Computed values

crystal, space group, case, theory, remark, result
the aqueous cleavage of the Si-O bond of SiF3-OSi(OH)3 (a cluster model of SiO2) by H3PO4, -, "3 further explicit waters, etchant at 1 mol/L, associative path", ωB97M-V/SMD//B3LYP-D4, this method missed its lab check, electronic energy of the reactant complex relative to the separated reactants -56.7 kJ/mol; electronic energy of the first transition state relative to the separated reactants (Si-O forms and H transfer) -56.8 kJ/mol; electronic energy of the first intermediate relative to the separated reactants (adduct) -74.8 kJ/mol; electronic energy of the second transition state relative to the separated reactants (Si-O forms) -40.0 kJ/mol; electronic energy of the second intermediate relative to the separated reactants (adduct) -67.3 kJ/mol; electronic energy of the third transition state relative to the separated reactants (H transfer) -59.6 kJ/mol
α-cristobalite SiO2(101) surface with a single-silanol density of 4.9 nm⁻², -, "reaction Mg-O-H* + HfCl4 → Mg-O-HfCl3* + HCl (next cycle's ligand exchange; following O-H* + MgCp2 → O-Mg(C5H5)* + CpH and then O-Mg(C5H5)* + H2O → O-Mg(OH)* + CpH; the grafted Mg is bonded to two O and one OH of the surface), 1.63 nm² cell", RPBE//r²SCAN+rVV10, not checked against measurements; the reference surface relaxed to a lower form, "reaction energy (from the separated reactants to the separated products, at the best site found) 0.11 eV"
MoCp(CO)2(NO) adsorbed on Mo(110) precovered with 11.4 O per nm², -, 1.75 nm² cell, RPBE//rev-vdW-DF2, "the same calculation in rev-vdW-DF2 missed its lab check on clean surfaces; the layer rearranges into a higher form than its reference, and a lower one may exist; the layer has a lower arrangement that the search missed", adsorption energy (negative if bound) -0.09 eV
reaction chd* → cyclo[CH2CHCHCHCHCH]* + H* on Si-terminated C54-TiSi2(111), -, "chd: 1,3-cyclohexadiene", r²SCAN+rVV10//rev-vdW-DF2, not checked against measurements, reaction energy (each species adsorbed separately) 0.22 eV
a-HfO2 with a surface OH coverage of 6.7 per nm², -, "reaction [C6H5N]H* + Hf(NEtMe)4 → [C6H5N]Hf(NEtMe)3* + HNEtMe (Hf(NEtMe)4 = tetrakis(ethylmethylamido)hafnium) at a full inhibitor layer of aniline (bound by aniline + OH* → C6H6N* + H2O; 4.2 per nm²), less one molecule per cell,, 1.19 nm² cell, gas at 10 Pa", transition-state theory on HSE06-D3(BJ)//r²SCAN+rVV10, not checked against measurements; one patch of a glass that a learned potential made; with estimated vibrations, log10 of the reverse rate constant in s⁻¹ (250 °C) 12.0; Arrhenius activation energy of desorption of the gaseous product (250 °C) 0.05 eV; log10 of the rate constant of desorption of the gaseous product in s⁻¹ (250 °C) 12.5; log10 of the reaction probability per collision (250 °C) -9.2
gaseous Al(EtCp)I2, -, 10 Pa in 100 Pa of N2, unimolecular rate theory on ωB97M(2)//PBE0-D3(BJ), the same calculation in ωB97M-V missed its lab check on main-group rates; faster routes may be missing, log10 of an upper bound on the total one-step unimolecular decomposition rate in s⁻¹ (100 °C) -14.1; log10 of an upper bound on the total one-step unimolecular decomposition rate in s⁻¹ (200 °C) -8.3; log10 of an upper bound on the total one-step unimolecular decomposition rate in s⁻¹ (300 °C) -4.5; log10 of an upper bound on the total one-step unimolecular decomposition rate in s⁻¹ (400 °C) -1.9; temperature at which an upper bound on the total one-step unimolecular decomposition rate reaches 0.01 s⁻¹ 395 °C
amorphous Si3N4 with 4.3 NH2 and 4.3 NH per 100 Å² of surface, -, "inhibitor layer of benzaldehyde (bound by benzaldehyde + H* → C7H7O*), 1.16 nm² cell", HSE06-D3(BJ)//r²SCAN+rVV10, r2SCAN+rVV10 missed its lab check on layers' densities and losses; one patch of a glass that a learned potential made; the slab has a lower form; this layer may not form, saturation coverage (until sites run out or further molecules gain over 0.5 eV less than the first) 4.3 molecules per nm²
gas-phase reaction In(dmap) → In + dmap, -, dmap: 1-dimethylamino-2-propoxo, r²SCAN-D4//PBE0-D3(BJ), not checked against measurements; spin-orbit coupling is treated only roughly, bond dissociation enthalpy at 298 K 342.1 kJ/mol
amorphous InGaZnO4 surface at a coverage of 6.9 OH per nm², -, "surface Ga atom (bonded to 3 O, and to C of the adsorbate; 1.9 Å below the adsorbate-free surface's top heavy atom) beside reacted AlMe3 (split into C2H6Al (on O) and CH3 (on Ga)), coverage 0.86 per nm²", r²SCAN on r²SCAN+rVV10 geometries, "one small patch, and a learned potential made the glass; the surface is metastable, as it has a lower form; other products may be lower", "Bader charge of Ga (ground state) 1.65 e; Bader charge of Ga (with the core hole, counting its charge) 2.01 e"
bare Ru(0001) vs. a-SiO2 (4.1 OH/nm²), -, "initial uptake of RuO4 after the inhibitor CF3COOH (100 Pa; a full layer wherever it stays), precursor at 10 Pa", transition-state theory on optB88-vdW//r²SCAN+rVV10 (no better than guessing on published processes), "r2SCAN+rVV10 missed its lab check on sticking probabilities; first steps on ideal surfaces, not a film's selectivity; one patch of a glass that a learned potential made; the limits are for a further step that takes 1 s or no time; the slab has a lower form; this approach missed its lab check on selectivity", lower limit of log10 of the uptake rate on Ru(0001) over that on SiO2 (150 °C) -26.8; upper limit of log10 of the uptake rate on Ru(0001) over that on SiO2 (150 °C) -14.8
diamond cubic Si, Fd-3m, "Zn on Si's site next to interstitial F, charge +1, spin 1, about Cs symmetry, nucleus: Si with 4 Si at 2.34 to 2.36 Å, 5.76 Å from the atom with the most spin", HSE06, the ground state is unsure; not fully relaxed; sensitive to the k-mesh; the isotropic part lacks core polarization, isotropic ²⁹Si hyperfine coupling a -3.41 MHz; axial ²⁹Si hyperfine coupling b (A∥ = a + 2b) -0.98 MHz
amorphous In-Ga-Zn oxide (In:Ga:Zn = 5:1:6), -, "In atom (neighbours O at 2.12, 2.17, 2.18, 2.18, 2.24 and 2.24 Å; nearest metal Zn at 2.88 Å; 3.36 Å from the defect) at interstitial H (charge 0; as H on metal; nearest metals Zn at 1.7 Å, In at 2.5 Å, Zn at 3.1 Å, In at 3.1 Å and In at 3.3 Å)", r2SCAN, a learned potential made the glass; the structure isn't a minimum in HSE06; this method's Ga and In couplings were 30 to 70% too small in two measured radicals; the isotropic part lacks core polarization; this form is never the stable one in HSE06, isotropic ¹¹⁵In hyperfine coupling -45.6 MHz; principal ¹¹⁵In hyperfine value (smallest in size) -44.0 MHz; principal ¹¹⁵In hyperfine value (middle in size) -45.3 MHz; principal ¹¹⁵In hyperfine value (largest in size) -47.5 MHz
anatase (titanium dioxide), -, "N_O-H_i complex, charge 0, Cs symmetry, atom: the defect's N, with 1 H and 3 Ti as neighbours", r2SCAN, -, "single-atom (Einstein) wavenumber (stiffest axis, with all other atoms held) 908 cm-1; single-atom (Einstein) wavenumber (middle axis, with all other atoms held) 683 cm-1; single-atom (Einstein) wavenumber (softest axis, with all other atoms held) 487 cm-1"
NiSi, Pnma, "randomly placed C atoms on Si sites, 6.2 per 100 lattice sites, or 12% of the Si sites, atoms at rest, averaged over directions", r²SCAN + Kubo-Greenwood on PBEsol geometries, "not checked against measurements; over 15% unsure, as the sampled cells differ", residual resistivity 57.0 μΩ cm; residual resistivity per defect concentration 9.1 μΩ cm per % of sites
"MoS2 (2H polytype, P63/mmc) containing 7.7×10²⁰ Nb atoms per cm³ on 4.17% of its Mo lattice sites", -, "bulk layered crystal, periodic array of neutral dopants, at the undoped r2SCAN+rVV10 lattice, no spin-orbit coupling", r²SCAN on r²SCAN+rVV10 geometries, not checked against measurements, shift of the valence band edge on doping (aligned at the host's cores) 0.074 eV; spectral weight kept by the valence band edge 97 %; share of the valence band edge on Nb 2.8 %; shift of the conduction band edge on doping (aligned at the host's cores) 0.033 eV; spectral weight kept by the conduction band edge 97 %; share of the conduction band edge on Nb 0.4 %
AsH3 on the bare iridium (111) surface, -, "coverage 0.98 per nm², reacted: split into As (on Ir) and 3 × H (on Ir), 3 As-H bonds opened", rev-vdW-DF2, the same calculation in r2SCAN+rVV10 missed its lab check; other products may be lower, reactive adsorption energy from the gas (negative if exothermic) -3.66 eV